With r2SCAN+rVV10, we obtain for a C atom (in C10H24N3W; bonded to 3 H and C; one of 6 alike) of the adsorbed product of the step O-H* + W(NtBu)2(NMe2)2 → O-W(NtBu)2(NMe2)* + HNMe2 on hydroxylated α-Al₂O₃(0001) (15.3 bridging OH/nm²) (θ = 0.73 nm⁻²) (remark: the product may have lower forms) a C–H bond length of 1.09 Å, a d(C–C) of 1.54 Å and a height relative to the topmost heavy atom of the surface before adsorption of 3.2 Å. With r2SCAN+rVV10, we obtain for a C atom (in C8H13Pt; bonded to H and 2 C; C-C 1.37 to 1.45 Å) of reacted Pt(MeCp)Me3 (split into C8H13Pt (on Ge and Si) and CH3 (on Si)) on clean p(2×2)-reconstructed Si₀.₅Ge₀.₅(100) surface with asymmetric dimers (θ = 0.82 nm⁻²) (remark: one random arrangement of the alloy; other products may be lower) a C–H bond length of 1.08 Å and a height relative to the topmost heavy atom of the surface before adsorption of 2.2 Å. With r2SCAN+rVV10, we obtain for a C atom (bonded to 3 H and C) of intact adsorbed acetic acid on fluorinated (001) surface of monoclinic HfO₂ with a bridging F coverage of 7.6 nm⁻² (θ = 0.95 nm⁻²) (remark: one of several forms of this termination; the surface is metastable, as it has a lower form) a C–H bond length of 1.09 Å, a d(C–C) of 1.49 Å and a height relative to the topmost heavy atom of the surface before adsorption of 3.1 Å.